Simulation summary

| Compound | Symmetry | Case | Functional | Computed band gap [eV] | observed |
|---|---|---|---|---|---|
| Cu3Au-type Pt3Sn | - | at 2.5 GPa | PBEsol | 0.00 | - |
| MnAu | Pm-3m | on the lattice of MnZn | PBEsol | 0.00 | unstrained MnAu (phase not stated): band gap = 0 eV (metallic, no gap) |
| ordered AlTe0.25Se0.5S0.25 | P3 | - | HSE06@PBE | 1.79 | - |
| GeSi2N4 | P2_1/m | -0.5% biaxial strain in the (100) plane | PBE0@PBE | 5.83 | - |